compound, symmetry, case, theory, "distance from Zr to its nearest atom (at the core, charge 0) [Å]", "Löwdin charge of Zr (at the core, charge 0) [e]", distance of its best site from the core's centre (charge 0) [Å], excess Voronoi volume of its best site in the clean core (charge 0) [%]
silicon, Fd3̄m, "interstitial Zr at the Frank partial of vacancy type, Burgers vector 1/3⟨111⟩, line along ⟨110⟩, fault plane (111), core structure: 5/7 ring, with every atom fourfold, one defect per 15.4 Å of line", DFT-r2SCAN, 2.58, 0.50, 1.6, 1.1